Calculated properties

oxygen vacancy (V_O) close to the interface of indium-terminated InP(001) with Al2O3, 0.1 Å into the amorphous Al2O3 from interface 1, the upper cation-terminated (001) face of InP against Al2O3, at a site bonded to 1 Al + 2 In | hybrid DFT (HSE06) (remark: one site in one model; a charge may be bound only by the small cell) | total spin magnetisation in charge state -1: 1 μB | shortest Al–In separation across the vacancy, charge state -1: 2.71 Å | largest atomic Hirshfeld spin population, on In, charge state -1: 0.39 μB
vacant Al site close to the coherent, pseudomorphic Al0.5Ga0.5N/GaN(0001) interface, d = 1.6 Å from interface 1 into Al0.5Ga0.5N, the Ga face (0001) of GaN against Al0.5Ga0.5N, 4-fold N coordination | hybrid DFT (HSE06) (remark: one site in one model) | total spin magnetisation in charge state -3: 0.00 μB | d(N–N), shortest across the vacancy in the -3 charge state: 3.53 Å
C_O-H complex near the a-HfO2/a-In3GaZn2O8 interface, at a depth of 2.5 Å in amorphous In3GaZn2O8 from interface 1 | hybrid DFT (HSE06) (remark: one site in one model; the passivant doesn't stay bonded at the defect; its depth differs with its charge) | total spin magnetisation in charge state +5: 0.00 μB
interstitial H near the interfaces of the ZrO2/SiO2 stack on Si(001), 4.9 Å on the ZrO2 side of interface 2, the first interface of SiO2 with ZrO2, bonds to 1 O (q = +1), to 3 Zr (q = -1) | hybrid DFT (HSE06) (remark: one site in one model) | total spin magnetisation in charge state +1: 0.00 μB | closest-neighbor bond length of the H atom, to O, charge state +1: 0.979 Å | q_IAO(H), charge state +1: 0.38 e
interfacial N dangling bond backed by two Al and one Ga, with H added, in Si3N4 on the polar faces of Al0.25Ga0.75N, interface 2 (Si3N4 on N-polar Al0.25Ga0.75N(000-1)), 1.0 Å into the Al0.25Ga0.75N | hybrid DFT (HSE06) (remark: one site in one model) | total spin magnetisation in charge state 0: 0.00 μB
an O vacancy with added N near the interface of SiO2 on Si(001) (model 3), 0.3 Å into the Si from interface 1 | hybrid DFT (HSE06) (remark: one site in one model) | total spin magnetisation in charge state -1: 0.00 μB | closest-neighbor bond length of the N atom, to Si, charge state -1: 1.629 Å | q_IAO(N), charge state -1: -1.13 e
interstitial H near the interface of Si3N4 on Si(111), 2.4 Å into the Si from interface 1, bonded to 1 Si at charge +1, bonded to 1 Si at charge -1 | hybrid DFT (HSE06) (remark: one site in one model) | total spin magnetisation in charge state +1: 0.00 μB | closest-neighbor bond length of the H atom, to Si, charge state +1: 1.517 Å | q_IAO(H), charge state +1: -0.12 e
V_Si near the SiO2/4H-SiC(1-100) interface, 2.8 Å past interface 1 into 4H-SiC, position bonded to 4 carbon atoms | hybrid DFT (HSE06) (remark: one site in one model) | total spin magnetisation in charge state -3: 1 μB | d(C–C), shortest across the vacancy in the -3 charge state: 3.27 Å | largest atomic Hirshfeld spin population, on C, charge state -3: 0.57 μB
one Cl atom on free-standing h-BN monolayer with a V4 pore (one N plus three neighbours removed) whose 6 rim atoms each bond one H, at the penetration transition state | rev-vdW-DF2 on r²SCAN+rVV10 geometries | total magnetic moment: 1 μB
germanium vacancy (V_Ge) in the vicinity of the Ge(001)-HfO2 interface, 0.5 Å into the Ge from interface 1, the upper (001) face of Ge against HfO2, at a site bonded to 2 Ge + 2 O | hybrid DFT (HSE06) (remark: one site in one model) | total spin magnetisation in charge state 0: 0.00 μB | shortest O–Ge separation across the vacancy, charge state 0: 1.78 Å
O vacancy with added F near the interface of monoclinic HfO2(001) on amorphous SiO2, 0.8 Å from interface 2, on the monoclinic HfO2 side | hybrid DFT (HSE06) (remark: one site in one model) | total spin magnetisation in charge state +1: 0.00 μB | closest-neighbor bond length of the F atom, to Hf, charge state +1: 2.032 Å | q_IAO(F), charge state +1: -0.46 e
Si dangling bond (backed by three O) with added O near the interface of SiO2 on Si0.75Ge0.25(001) strained to Si, at a depth of 3.6 Å in amorphous SiO2 from interface 2 | hybrid DFT (HSE06) (remark: one site in one model; the passivant also bonds to other atoms) | total spin magnetisation in charge state -1: 0.00 μB | closest-neighbor bond length of the O atom, to Si, charge state -1: 1.625 Å | q_IAO(O), charge state -1: -0.94 e
one Ne atom on free-standing monolayer 1H-MoS2 with a vacancy of one Mo and all its six S neighbours, in its physisorption well | RPBE-D3(0) on r²SCAN+rVV10 geometries | total magnetic moment: 6 μB
missing O atom near the interface of amorphous HfO2 with amorphous Al2O3, at a depth of 1.9 Å in amorphous Al2O3 from interface 1, 3-fold coordinated by Al | hybrid DFT (HSE06) (remark: one site in one model) | total spin magnetisation in charge state +2: 0.00 μB | d(Al–Al), shortest across the vacancy in the +2 charge state: 3.42 Å
an N vacancy near the interface of Si3N4 on the polar faces of GaN, 3.7 Å into the amorphous Si3N4 from interface 2, the N face, (000-1), of GaN against Si3N4, at a site bonded to 3 Si | hybrid DFT (HSE06) (remark: one site in one model) | total spin magnetisation in charge state +2: 1 μB | d(Si–Si), shortest across the vacancy in the +2 charge state: 3.11 Å | largest atomic Hirshfeld spin population, on Si, charge state +2: 0.60 μB
V_O–S complex near the a-Al2O3/β-Ga2O3(-201) interface, depth 1.1 Å in β-Ga2O3 (from interface 1) | hybrid DFT (HSE06) (remark: one site in one model) | total spin magnetisation in charge state 0: 0.00 μB | closest-neighbor bond length of the S atom, to Ga, charge state 0: 2.146 Å | q_IAO(S), charge state 0: -0.22 e
N vacancy near the interface of SiO2 on polar Al0.25Ga0.75N surfaces, 3.9 Å into the Al0.25Ga0.75N from interface 1, the metal face, (0001), of Al0.25Ga0.75N against SiO2, at a site bonded to 2 Al + 2 Ga | hybrid DFT (HSE06) (remark: one site in one model) | total spin magnetisation in charge state +3: 0.00 μB | shortest Al–Ga separation across the vacancy, charge state +3: 3.88 Å
interstitial H near the interface of amorphous Al2O3 on ZnO(11-20), 0.8 Å into ZnO from interface 1, charge +1 configuration bonded to 1 O, charge -1 configuration bonded to 2 Zn | hybrid DFT (HSE06) (remark: one site in one model; its depth differs with its charge) | total spin magnetisation in charge state +1: 0.00 μB | closest-neighbor bond length of the H atom, to O, charge state +1: 0.967 Å | q_IAO(H), charge state +1: 0.38 e
(V_O + 2F) defect near the interface of SiO2 on the polar surfaces of GaN, interface 2, GaN (000-1) (N face)/amorphous SiO2, d = 1.4 Å into the SiO2 | hybrid DFT (HSE06) (remark: one site in one model) | total spin magnetisation in charge state 0: 0.00 μB
oxygen vacancy with incorporated fluorine near the interface between amorphous ZrO2 and the amorphous Al2O3 beneath it, at a depth of 0.9 Å in amorphous Al2O3 from interface 1 | hybrid DFT (HSE06) (remark: one site in one model) | total spin magnetisation in charge state 0: 1 μB | closest-neighbor bond length of the F atom, to Al, charge state 0: 1.751 Å | q_IAO(F), charge state 0: -0.53 e | largest atomic Hirshfeld spin population, on Zr, charge state 0: 0.33 μB
interstitial H near the interfaces of the Hf0.5Zr0.5O2/SiO2 stack on Si(001), 3.1 Å into the amorphous Hf0.5Zr0.5O2 from interface 2, the first interface of SiO2 with Hf0.5Zr0.5O2, bonded to 1 O at charge +1, bonded to 2 Hf + 1 Zr at charge -1 | hybrid DFT (HSE06) (remark: one site in one model) | total spin magnetisation in charge state -1: 0.00 μB | closest-neighbor bond length of the H atom, to Zr, charge state -1: 1.844 Å | q_IAO(H), charge state -1: -0.17 e
N_O point defect close to the interface of amorphous HfO2 on amorphous InGaZn4O7, mixed Ga/Zn coordination (1 Ga, 2 Zn), 4.0 Å inside a-InGaZn4O7 from interface 2 | hybrid DFT (HSE06) (remark: one site in one model) | total spin magnetisation in charge state +2: 1 μB | closest-neighbor bond length of the N atom, to O, charge state +2: 1.328 Å | q_IAO(N), charge state +2: -0.52 e | largest atomic Hirshfeld spin population, on N, charge state +2: 0.57 μB
oxygen vacancy with incorporated hydrogen near the interface between amorphous SiO2 and the amorphous InGaZnO4 beneath it, at a depth of 5.6 Å in amorphous SiO2 from interface 2 | hybrid DFT (HSE06) (remark: one site in one model; the passivant doesn't stay bonded at the defect; its depth differs with its charge) | total spin magnetisation in charge state +2: 1 μB | closest-neighbor bond length of the H atom, to O, charge state +2: 0.991 Å | q_IAO(H), charge state +2: 0.43 e | largest atomic Hirshfeld spin population, on Si, charge state +2: 0.70 μB
Ga vacancy holding 3 added H near the Al2SiO5-on-GaN(0001) interface, interface 1 (Al2SiO5 on Ga-polar GaN(0001)), 3.5 Å into the GaN | hybrid DFT (HSE06) (remark: one site in one model; its depth differs with its charge) | total spin magnetisation in charge state +3: 1 μB | largest atomic Hirshfeld spin population, on N, charge state +3: 0.55 μB